Computed values

With DFT-r2SCAN, we obtain for ZrBi3N (P2/m) a ΔH_f of -0.73 eV/atom.
With a photodiode's simulation (drift-diffusion, with HSE06's gap and AMSET on r²SCAN's bands), we obtain for BaZn4Se5 (P-4m2) (wavelength: 355, thickness: 2000, diameter: 80, bias: 5, gap: HSE06, bands: semilocal) a photodiode 3 dB bandwidth of 1.92 GHz, a QE (λ = 355 nm) of 100 %, a bandwidth-efficiency product of 1.92 GHz and a J_sat of 146.2 A/cm².
With DFT-r2SCAN, we obtain for Fe2Ir3Sn (Cmmm) a ΔH_f of -0.13 eV/atom.
With DFT-r2SCAN, we obtain for BaC (C2/m) a calculated band gap E_g of 0.00 eV.
With DFT-r2SCAN, we obtain for a (10-1)-oriented Ga8Sn2O15 surface (C2/c) (remark: perhaps lowered by a distortion) a surface formation energy of 0.36 J m-2.
Calculations on Cs3Sc(PO4)2 (P-3m1) with DFT-r2SCAN yield an ε_s of 10.9.
Calculations on LiGe2Br5 (C2/m) with r²SCAN+rVV10 yield a mass density of 4.13 g/cm3, an energy relative to competing phases of 13 meV per atom and an E_coh per atom of 2.97 eV/atom.
With DFT-r2SCAN, we obtain for Ti7N (R-3) a mass density of 4.62 g/cm3, an energy relative to competing phases of 88 meV per atom, an E_coh per atom of 5.16 eV/atom and a DOS at the Fermi level of 1.02 per eV per atom.
With DFT-r2SCAN, we obtain for CaHf4TiCo4NiSb6 (P3m1) a magnetic moment of 0.00 μ_B/atom.
Calculations on ZnGaSbTe (R3m) with r²SCAN+rVV10 yield a magnetic moment of 0.00 μ_B/atom.
Calculations on LiSr4CeCd4P7 (R3m) with DFT-r2SCAN yield a ΔH_f of -0.99 eV/atom.
With MPB, on r²SCAN with the gap of HSE06, we obtain for zincblende gallium mononitride (F-43m) a min. pitch of two adjacent waveguides operating at 532 nm of 714 nm.
With r²SCAN, with independent particles, we obtain for LaRu2RhB2 (Cccm) a k (film, λ = 365 nm) of 2.81 and a real part of the film's complex refractive index at 365 nm of 3.08.
Calculations on ordered ZnSn0.5Si0.5As2 (I-4) with Boltzmann equation in r²SCAN yield an off-diagonal share of the lattice thermal conductivity at 300 K from r2SCAN Boltzmann transport of 0.60 %, a κ_ph anisotropy ratio (max/min, 300 K, r2SCAN-BTE) of 1.04, a 300 K lattice thermal conductivity (LTC) in the lowest-κ direction from r2SCAN Boltzmann transport calculations of 14.59 W/(m·K), an average relative linewidth ⟨Γ/ω⟩ at 300 K from the r2SCAN phonon Boltzmann equation of 0.63 % and a Tr(κ_L)/3 at 300 K from DFT (r2SCAN) and the Boltzmann transport equation of 14.94 W/(m·K).
With Meep, on r²SCAN+U with the gap of HSE06, we obtain for NiPtRh2O6 (R3) a WGP extinction ratio at 365 nm of 20.0 dB and an optical transmission through the wire-grid polarizer (WGP) at 365 nm of 66 %.
Calculations on Sc4RhPt3 (Im-3m) (spin-orbit: if heavy) with the bands' velocities (r²SCAN, with PBEsol's spin-orbit correction) yield a plasma energy ħω_p calculated with r2SCAN, including any SOC shift of 6.27 eV.